[transition-state theory on HSE06-D3(BJ)//r2SCAN+rVV10] amorphous SiO₂ with 4.1×10¹⁴ OH/cm², reaction O-H* + GaCl3 → O-GaCl2* + HCl, 1.45 nm² cell, gas at 10 Pa (remark: r2SCAN+rVV10 missed its lab check on sticking probabilities; one patch of a glass that a learned potential made; the adsorbed and transition states count from slightly different forms of the surface; the reference surface relaxed to a lower form; the slab has a lower form): Arrhenius activation energy of the surface reaction starting from the adsorbed state at 250 °C = 0.77 eV, log10(k/s⁻¹) from the adsorbed state at 250 °C = 4.4